Simulation summary

InGa3Sb2As2 (Pmm2) by GGA-PBEsol -> density of states within about 0.4 eV of the Fermi level 0.054 states/eV per atom, shear modulus (Hill average) 31.46 GPa, Young's modulus (Hill average) 79.44 GPa, highest zone-centre vibration of the computed cell 239.9 cm⁻¹, energy of mixing from InGa3As4 and InGa3Sb4 in the Pmm2 structure 26.02 meV/atom, Poisson's ratio (Hill average) 0.263
HfSi6C2Ge5 (R3m, no. 160) by HSE -> density of states within about 0.4 eV of the Fermi level 0.084 states/eV per atom
Nb2TiN3 (P6_3mc, no. 186) by GGA-PBEsol -> density of states within about 0.4 eV of the Fermi level 0.584 states/eV per atom, shear modulus (Hill average) 33.61 GPa, Young's modulus (Hill average) 96.09 GPa, elastic constant C11 241.3 GPa, elastic constant C12 197.5 GPa, elastic constant C13 201.3 GPa
PtNiMo2Ti8 (I4/mmm, no. 139) by GGA-PBEsol -> density of states within about 0.4 eV of the Fermi level 1.279 states/eV per atom
Ba2Sb (I4/mmm, no. 139) by rVV10 (remark: doubtful) -> density of states within about 0.4 eV of the Fermi level 0.698 states/eV per atom
TaCaO3 (P4/mbm, no. 127) by r²SCAN -> density of states within about 0.4 eV of the Fermi level 0.256 states/eV per atom
MnAu2GeSe4 (I-42m, no. 121) by GGA-PBEsol -> density of states within about 0.4 eV of the Fermi level 0.322 states/eV per atom, spin polarisation near the Fermi level 13.79 %, highest zone-centre vibration of the computed cell 231.5 cm⁻¹, largest spin moment on one atom 3.964 μB
LaGe5 (Immm) by GGA-PBEsol -> density of states within about 0.4 eV of the Fermi level 0.418 states/eV per atom